Computed values

crystal  space group  case  theory  remark  result
tetragonal Y₃ScIr₄  P4/mmm, tetragonal  -  PET-OMat-S (machine-learned potential)  -  Hill shear modulus 49.30 GPa; E_Hill 132.0 GPa; single-crystal elastic constant C11 186.4 GPa; single-crystal elastic constant C12 101.0 GPa; single-crystal elastic constant C13 113.6 GPa; single-crystal elastic constant C33 196.4 GPa
trigonal Cd₂Pb₂SSe₃  P3m1, trigonal  -  LAK  -  orientationally averaged effective hole mass (harmonic average) 0.839 m_0
monoclinic In₂Ga₂NAs₃  Cm, monoclinic  -  r²SCAN-L  doubtful: it includes the strain energy of another functional's geometry  formation enthalpy -0.24 eV/atom
HfTi2V6Mn3  Immm  -1.2% biaxial strain in the (001) plane  PET-OMat-S (machine-learned potential)  -  atomic volume 13.6 Å³/atom